* NbW3S8 (Pm, monoclinic), Bi(S) defect (site 7 of 8), 1-in-32 replacement: HSE06+D3(BJ) (remark: doubtful: this method may have relaxed the cell to another structure than the given one) DOS near E_F (about ±0.4 eV) 0.130 states/eV per atom
* Ag2CuIn4 (C2/m, monoclinic): MACE-MPA-0 (machine-learned potential) (remark: without LO-TO splitting) ω_max(Γ) 163 cm^-1
* Sr2Mg4Sn3Bi (P-4m2, tetragonal): HISS DOS near E_F (about ±0.4 eV) 0.111 states/eV per atom
* Nb4GeSe8(001) (F-43m, cubic), film 10.4 angstroms in thickness: HSE12 calculated smallest direct gap 0.991 eV
* Ba4Au3Al (Pmm2), neutral Al vacancy, 32-atom cell, from the pure elements: MACE-MPA-0 (machine-learned potential) formation enthalpy 0.0 eV
* Ir2NiO6(100) (P42/mnm, tetragonal), film 8.9 angstroms in thickness: DFT-PBEsol net spin moment 0.0 μB/atom
* BaScAgS2Se (Cmcm, orthorhombic), Co(Ag) defect, 1-in-6 replacement: r2SCAN+rVV10 (remark: doubtful: the run may have ended in a false, metastable or unconverged electronic or spin state) ΔE_sub 0.0 eV
* low-cristobalite BeF2, F(i)^0 defect, cell size N_atoms = 48: DSH calculated widest band gap in the vicinity of the Fermi level 7.373 eV, calculated energy separation between the highest filled and lowest empty states 5.411 eV, net spin magnetic moment per cell 1 μB, highest spin magnetic moment among all atomic sites 0.845 μB
* ZnN6 (C2, monoclinic), Mg(Zn) defect, 1-in-6 replacement: DFT-r2SCAN cell parameter a 11.18 angstrom, lattice constant b 5.480 angstrom, c lattice constant 7.167 angstrom, average distance from the dopant site to its 4 nearest neighbors 2.083 angstrom, relative change in volume per atom 0.043 %
* Zn2SnSiP4 (I-4), Ge substituting for P, 1 in 16: SCAN+rVV10 calculated widest band gap in the vicinity of the Fermi level 0.898 eV, calculated energy separation between the highest filled and lowest empty states 0.000 eV
* Mg2MnCdS2Te2 (Cm, monoclinic): DFT-r2SCAN net spin moment 0.6 μB/atom
* NbMn8Ru3 (P3m1, trigonal), Nb(Mn)^0 defect (site 1 of 4), cell size N_atoms = 36: r2SCAN+rVV10 DOS near E_F (about ±0.4 eV) 0.985 states/eV per atom